Task: estimate the DFT-HSE06 result for the (101) surface of NbSiSb (space group P4/nmm) (9.9 Å film).
Answer: computed VBM–CBM gap 0.00 eV

Q: What does ωB97X give for Li2YLuPt2Ge2 (space group No. 115)?
A: The computed VBM–CBM gap is 4.48 eV.

Q: What does PBE0 give for MgLaCuP2 (space group No. 156)?
A: The computed VBM–CBM gap is 1.72 eV.

Q: What does DFT-r2SCAN give for Ca2Pd2Au3 (space group No. 12)?
A: The computed VBM–CBM gap is 0.00 eV.